CuMo8 (I4/mmm), on the lattice of TiMo8 / r²SCAN / bulk modulus K 226 GPa
ReVS2Se2 (P-6m2) / rVV10 / bulk modulus K 50 GPa
HgZnZr₆ (No. 200) / PET-OMat-S (machine-learned potential) / bulk modulus K 98 GPa
Au₈Ge (No. 139) / r²SCAN / bulk modulus K 139 GPa
FeV₂W (No. 225) / HSE06 / bulk modulus K 252 GPa
MgSSe₃Zn₃ (No. 156) / PBEsol / bulk modulus K 62 GPa
CCaFO₃Rb (No. 187) / SevenNet-0 (machine-learned potential) / bulk modulus K 49 GPa
CuO₆Y₃ (No. 2) / r²SCAN / bulk modulus K 151 GPa
Ta3MnFe2 (P4/mmm) / PBEsol / bulk modulus K 247 GPa
HfTiCu (P4/nmm) / PET-MAD-S 1.6 (machine-learned potential) / bulk modulus K 113 GPa
HfNbSe2Te2 (Cm) / rVV10 / bulk modulus K 34 GPa
Co₄RhTa (No. 216) / MACE-MPA-0 (machine-learned potential) / bulk modulus K 240 GPa
Ca₁₀N₄S₃Se (No. 1) / HSE06 / bulk modulus K 63 GPa
Hg₂SeTe₃Zn₂ (No. 115) / Stillinger-Weber (force field) / bulk modulus K 50 GPa
CrMn₃Re₂ (No. 166) / HSE06 / bulk modulus K 369 GPa
HgMg₂Se₄Sn (No. 25) / r²SCAN / bulk modulus K 60 GPa